When an O atom (neighbours Zn at 1.97 Å (which has 4 O), Zn at 2.05 Å (4 O), Zn at 2.06 Å (5 O), In at 2.09 Å (5 O)) in glassy InGaZnO₄ (quenched structure 1, no defects, broadening of 1 eV, energy axis shifted so the ZnO peak matches experiment) is calculated with r2SCAN with half a core hole (remark: not checked against measurements; a learned potential made the glass), the O K-edge XAS peak cross-section (1st of 3 peaks) is 1.19 Mb, the O K-edge absorption cross section at the 2nd of 3 peaks is 1.14 Mb and the σ_peak (O K-edge XAS, peak 3 of 3) is 0.52 Mb.